cubic scandium oxide, V_Sc–H_i by r2SCAN meta-GGA (remark: the host may rearrange around v_Sc–H_i(+1)) -> E_b for V_Sc⁰ + H_i⁺ -> (V_Sc-H_i)⁺ (> 0 is attractive) 1.12 eV
ZnTe in F-43m, P on Te's site next to a vacancy of Te by HSE06 hybrid DFT (remark: P_Te–v_Te can rearrange into a lower defect; v_Te can rearrange into a lower defect) -> E_b for Fermi energy at the valence band edge (> 0 is attractive) 0.69 eV, E_b for Fermi energy at mid-gap (> 0 is attractive) 0.59 eV, E_b for neutral defects (> 0 is attractive) 1.02 eV
monoclinic zirconia in P21/c, Cl_O–F_i by PBE0 (remark: F_i(+1) can rearrange into a lower defect; F_i can rearrange into a lower defect) -> E_b for Cl_O⁺ + F_i⁺ -> (Cl_O-F_i)²⁺ (> 0 is attractive) 1.92 eV
HfZrO4 (HZO) in Pc, Ga_Hf–V_O, ordered arrangement of the alloy atoms by HSE06 hybrid DFT (remark: some electrons of Ga_Hf(-3) may be the host's own; the host may rearrange around Ga_Hf(-3)) -> E_b for Fermi energy at the conduction band edge (> 0 is attractive) 0.81 eV
zinc-blende SiGe in F-43m, P on Ge's site next to interstitial F, an ordered alloy by HSE06 hybrid DFT (remark: F_i(+1) can rearrange into a lower defect; F_i can rearrange into a lower defect) -> E_b for Fermi energy at the valence band edge (> 0 is attractive) -0.13 eV
diamond cubic silicon in Fd-3m, As_Si–P_Si by HSE06 hybrid DFT -> E_b for As_Si⁺ + P_Si⁺ -> (As_Si-P_Si)²⁺ (> 0 is attractive) -0.80 eV, E_b for As_Si⁺ + P_Si⁺ + e⁻ -> (As_Si-P_Si)⁺ (> 0 is attractive) -0.14 eV, E_b for As_Si⁺ + P_Si⁺ + 2 e⁻ -> (As_Si-P_Si)⁰ (> 0 is attractive) 0.28 eV
monoclinic hafnium oxide, Al_Hf–Ca_Hf by PBE0 -> E_b for Al_Hf⁻ + Ca_Hf²⁻ -> (Al_Hf-Ca_Hf)³⁻ (> 0 is attractive) -0.03 eV
zinc-blende silicon carbide, Al_Si–H_i by HSE06 hybrid DFT -> E_b for Al_Si⁻ + H_i⁺ -> (Al_Si-H_i)⁰ (> 0 is attractive) 1.20 eV
bixbyite In2O3 in Ia-3, Ga on In's site next to Ti on In's site by HSE06 hybrid DFT -> E_b for Fermi level at the host's own trapped hole's level (> 0 is attractive) 0.14 eV, E_b for Fermi energy at mid-gap (> 0 is attractive) 0.00 eV, E_b for Fermi energy at the conduction band edge (> 0 is attractive) 0.00 eV, E_b for neutral defects (> 0 is attractive) 0.00 eV
alpha-quartz silica in P3221, Ga_Si–Ga_Si by HSE06 hybrid DFT -> E_b for Fermi energy at mid-gap (> 0 is attractive) -1.22 eV, E_b for Fermi energy at the conduction band edge (> 0 is attractive) -1.22 eV, E_b for neutral defects (> 0 is attractive) 0.84 eV
zinc-blende cadmium telluride in F-43m, Ag_Cd–H_i by HSE06 hybrid DFT -> E_b for Fermi energy at the valence band edge (> 0 is attractive) 0.54 eV, E_b for Fermi energy at mid-gap (> 0 is attractive) 0.69 eV, E_b for Fermi energy at the conduction band edge (> 0 is attractive) 0.35 eV, E_b for neutral defects (> 0 is attractive) 2.05 eV
diamond-cubic Ge in Fd-3m, N on Ge's site next to N on Ge's site by HSE06 hybrid DFT -> E_b for Fermi energy at the valence band edge (> 0 is attractive) 1.55 eV, E_b for Fermi energy at mid-gap (> 0 is attractive) 2.16 eV, E_b for Fermi energy at the conduction band edge (> 0 is attractive) 1.42 eV, E_b for neutral defects (> 0 is attractive) 2.16 eV
anatase (titanium dioxide), F_O–V_O by r2SCAN meta-GGA -> E_b for F_O⁺ + V_O²⁺ -> (F_O-V_O)³⁺ (> 0 is attractive) -0.10 eV
wurtzite gallium nitride, Be_Ga–V_Ga by HSE06 hybrid DFT (remark: Be_Ga–v_Ga(+2) can rearrange into a lower defect; the host may rearrange around Be_Ga–v_Ga(+2); Be_Ga–v_Ga can rearrange into a lower defect) -> E_b for Be_Ga⁰ + V_Ga⁺ + h⁺ -> (Be_Ga-V_Ga)²⁺ (> 0 is attractive) 1.36 eV
cassiterite (tin dioxide), H_i–H_i by HSE06 hybrid DFT -> E_b for Fermi energy at the valence band edge (> 0 is attractive) -0.31 eV, E_b for Fermi energy at mid-gap (> 0 is attractive) -0.31 eV, E_b for Fermi energy at the conduction band edge (> 0 is attractive) -0.31 eV, E_b for neutral defects (> 0 is attractive) -0.31 eV
InGaZnO4 in P2/m, Sn on Ga's site next to a vacancy of Ga, an ordered alloy by HSE06 hybrid DFT (remark: the host may rearrange around Sn_Ga–v_Ga(+1); the host may rearrange around v_Ga(0); v_Ga can rearrange into a lower defect) -> E_b for Sn_Ga⁺ + V_Ga⁰ -> (Sn_Ga-V_Ga)⁺ (> 0 is attractive) 0.38 eV
zinc-blende GaP in F-43m, Te on P's site next to Zn on Ga's site by HSE06 hybrid DFT -> E_b for Te_P⁺ + Zn_Ga⁻ -> (Te_P-Zn_Ga)⁰ (> 0 is attractive) 0.55 eV
w-aluminum nitride, C_N–V_N by HSE06 hybrid DFT (remark: C_N(+5) may not be converged) -> E_b for Fermi energy at the valence band edge (> 0 is attractive) -1.22 eV
monoclinic gallium oxide, Ca_Ga–V_Ga by PBE0 (remark: Ca_Ga–v_Ga(-4) may not be converged; Ca_Ga–v_Ga can rearrange into a lower defect; v_Ga can rearrange into a lower defect) -> E_b for Ca_Ga⁻ + V_Ga³⁻ -> (Ca_Ga-V_Ga)⁴⁻ (> 0 is attractive) -0.61 eV
alpha-quartz germanium dioxide, H_i–H_i by HSE06 hybrid DFT -> E_b for Fermi level at the host's own trapped hole's level (> 0 is attractive) -0.61 eV, E_b for Fermi energy at mid-gap (> 0 is attractive) -0.61 eV, E_b for neutral defects (> 0 is attractive) 2.59 eV
diamond (carbon), Si_C–C_i by HSE06 hybrid DFT -> E_b for Si_C⁰ + C_i⁺ -> (Si_C-C_i)⁺ (> 0 is attractive) 1.04 eV, E_b for Si_C⁰ + C_i⁰ -> (Si_C-C_i)⁰ (> 0 is attractive) 1.19 eV, E_b for Si_C⁰ + C_i²⁻ -> (Si_C-C_i)²⁻ (> 0 is attractive) 3.01 eV
bixbyite yttrium oxide, Ge_Y–Ge_Y by r2SCAN meta-GGA (remark: some electrons of Ge_Y–Ge_Y(-4) may be the host's own; the host may rearrange around Ge_Y–Ge_Y(-4); some electrons of Ge_Y(-2) may be the host's own) -> E_b for Ge_Y²⁻ + Ge_Y²⁻ -> (Ge_Y-Ge_Y)⁴⁻ (> 0 is attractive) -0.02 eV
zinc-blende GaAs in F-43m, Be on Ga's site next to O on As's site by HSE06 hybrid DFT (remark: the host may rearrange around Be_Ga–O_As(-2); the host may rearrange around O_As(-1)) -> E_b for Be_Ga⁻ + O_As⁻ -> (Be_Ga-O_As)²⁻ (> 0 is attractive) 0.19 eV
zincite (zinc oxide), Ga_Zn–Si_Zn by HSE06 hybrid DFT -> E_b for Ga_Zn⁺ + Si_Zn²⁺ -> (Ga_Zn-Si_Zn)³⁺ (> 0 is attractive) -1.10 eV